First-principles data

Cu2NiAl (space group P4mm) / DFT (r2SCAN) / V/N 12 Å3/atom